Simulation summary

HCOOH adsorbed on Mo(110) precovered with 1.1 PhMe per nm², 1.75 nm² cell / RPBE//rev-vdW-DF2 (remark: the same calculation in rev-vdW-DF2 missed its lab check on clean surfaces; the clean surface's cell may differ in width) / adsorption energy relative to that on the clean surface (positive = destabilized): 0.05 eV